Computed values

hexagonal Sr3IrN3 [#176] by HSE → average DOS within approximately ±0.4 eV of the Fermi level 0.406 states/eV per atom
orthorhombic HPN2 [#19], (1 0 0) slab, 9.3 Å film by HISS → CBM depth below vacuum 3.08 eV
tetragonal ordered AlP0.5As0.5 [#122] by PBEsol+D3(BJ) → enthalpy of formation -0.43 eV per atom
hexagonal zinc telluride [#186], Fe at the Zn position (FeZn), 1 in 18 by HSE → calculated HOMO-LUMO energy gap ΔEHL 1.378 eV, net spin magnetic moment per cell 4 μ_B, max. atomic spin moment ms 3.526 μ_B
Cr4SnSe8 [R-3m], neutral Se vacancy (site 2 of 2), 26-atom cell by LDA → net spin magnetic moment per cell 22.16 μ_B, max. atomic spin moment ms 3.379 μ_B
trigonal Ga2AlNAs2 [#156] by r²SCAN → average DOS within approximately ±0.4 eV of the Fermi level 0.075 states/eV per atom
tetragonal Sc2CrIr5B2 [#127], O at the B position (OB), 1 in 8 by r²SCAN → energy of substitution 2.05 eV
SrZn2P2 [P-3m1], neutral Zn interstitial, 30-atom cell by r²SCAN → max. displacement of host atoms 0.122 Å
stannite Cu2ZnSiTe4, Fe at the Si position (FeSi), 1 in 4 by r²SCAN → net spin magnetic moment per cell 4 μ_B, max. atomic spin moment ms 3.511 μ_B
rhombohedral ordered AlAs0.6Sb0.4 [#160], (11-20) slab, 4.1 Å film by r²SCAN → ionization potential (IP) 5.71 eV
monoclinic Sc8RuCu2 [#12], (1 1 0) slab, 4.5 Å film by r²SCAN → E_surf 1.40 J m-2
monoclinic Sc3AsSe2 [#12], (0 1 0) slab, 17.2 Å film by GGA-PBEsol → average DOS within approximately ±0.2 eV of the Fermi level 0.534 states/eV per atom